Computed values

Compound; System; Theory; θ_max(Cl–La–O) [°]
gaseous LaCl3(thf)⁺; doublet, cation of: trichloro(tetrahydrofuran)lanthanum; ωB97X-D3(BJ); 125